Computed values

## wurtzite aluminum nitride, Ti-Si pair (Ti$_{Al}$–Si$_{Al}$), charge -1, spin 3/2, about C1 symmetry, nucleus: Al with 4 N at 1.82 to 1.91 Å, 3.32 Å from the atom with the most spin
PBEsol on HSE06 geometries results
remark: the isotropic part lacks core polarization
isotropic ²⁷Al hyperfine coupling a: 10.4 MHz
axial ²⁷Al hyperfine coupling b (A∥ = a + 2b): 0.34 MHz

## sapphire (aluminum oxide), Co on the Al site (Co$_{Al}$), charge +1, spin 1/2, about C3 symmetry, nucleus: Al with 6 O at 1.83 to 2.01 Å, 2.64 Å from the atom with the most spin
r²SCAN on HSE06 geometries results
remark: the isotropic part lacks core polarization
isotropic ²⁷Al hyperfine coupling a: 7.12 MHz
axial ²⁷Al hyperfine coupling b (A∥ = a + 2b): 1.46 MHz